Computed values

rev-vdW-DF2 with spin-orbit coupling gives single-layer GaSe stacked on polar single-layer In2Te3 with the α-In2Se3 structure ((toward GaSe) minus (away from GaSe) polarization, 2×2 on √3×√3 rotated by 30°, polar layer strained to fit) (remark: not checked against measurements) a change in the mean on-site electrostatic potential of GaSe referenced to that of the polar layer of 0.715 V.